| Crystal | Space group | System | Method | Remark | Result |
|---|---|---|---|---|---|
| amorphous solid TaN | - | melt-quenched | LDA on PBEsol geometries | a learned potential made the glass | DOS(EF) 0.34 states/(eV atom); energy above the P-6m2 crystal 0.516 eV/atom |
| ScSi | Cmcm | randomly placed Sc atoms on Si sites, 6.2 per 100 lattice sites, or 12% of the Si sites | LDA on PBEsol geometries | - | Fermi-level DOS per atom 0.72 states/(eV atom) |